WC run on α-rubidium telluride (remark: doubtful: it includes the strain energy of another functional's geometry) finished: formation enthalpy = -1.12 eV per atom
PET-OMat-S (machine-learned potential) run on PtV2Te6 [C2/m, #12] (remark: doubtful: it includes the strain energy of another functional's geometry) finished: formation enthalpy = -0.34 eV per atom
optB88-vdW run on LaPtPdIn [P-6m2] (remark: doubtful: it includes the strain energy of another functional's geometry) finished: formation enthalpy = -0.86 eV per atom
OFR2 run on Mg2Sn5 [P4/mbm, #127] (remark: doubtful: it includes the strain energy of another functional's geometry) finished: formation enthalpy = -0.02 eV per atom
PET-OMat-S (machine-learned potential) run on Sc4RhCu2Ga [R-3m, #166] finished: formation enthalpy = -0.56 eV per atom
BEEF-vdW run on Sc4Rh8TlInAl2 [I4/mmm] finished: formation enthalpy = -0.89 eV per atom
DFT (r2SCAN) run on Li2BeSiSe4 [I-4, #82] finished: formation enthalpy = -1.00 eV per atom
DFT (PBEsol) run on TiPtO4 [I41md, #109] finished: formation enthalpy = -1.83 eV per atom
r²SCAN+D3(BJ) run on V2Se3SH2 [Pm] finished: formation enthalpy = -0.65 eV per atom
optB88-vdW run on KNa3O2 [Imma] finished: formation enthalpy = -1.39 eV per atom
DFT (r2SCAN) run on La3Ag2NiGa2Sn [Amm2, #38] finished: formation enthalpy = -0.53 eV per atom
DFT (LDA) run on Ni2PtAgCu4 [Pmm2, #25] (remark: doubtful: it includes the strain energy of another functional's geometry) finished: formation enthalpy = 0.03 eV per atom
AM05 run on Hg2Zn3S2Te3 [Imm2, #44] (remark: doubtful: it includes the strain energy of another functional's geometry) finished: formation enthalpy = -0.26 eV per atom
DFT (LDA) run on CeNiAlSi3 [Cmcm, #63] (remark: doubtful: it includes the strain energy of another functional's geometry) finished: formation enthalpy = -0.53 eV per atom
SevenNet-l3i5 (machine-learned potential) run on Co2Pd3Ni2 [R3m, #160] finished: formation enthalpy = 0.09 eV per atom
DFT (r2SCAN) run on In2Ga2B4AsP7 [P1] (remark: doubtful: it includes the strain energy of another functional's geometry) finished: formation enthalpy = -0.20 eV per atom